Calculated properties

Task: estimate the hybrid DFT (HSE06) result for rhombohedral Br8 Ca1 Na3 Tl3 [R-3m].
Answer: computed band gap 3.57 eV

Task: estimate the hybrid DFT (HSE06) result for orthorhombic Ce2 Cl2 N1 S1 [Pmc2<sub>1</sub>].
Answer: computed band gap 0.42 eV

Task: estimate the DFT (r2SCAN) result for Hf6MnSi2 [P-62m].
Answer: computed band gap 0.00 eV

Q: What does hybrid DFT (HSE06) give for monoclinic Al1 Ca3 N3 [P2<sub>1</sub>/c]?
A: The computed band gap is 3.64 eV.